Computed values

Compound	Symmetry	Theory	Lightness (L*)	CIELAB a* (+ red, − green)	CIE b*	C*
cubic Ti7TaC8	#225	r2SCAN	73	2	-2	2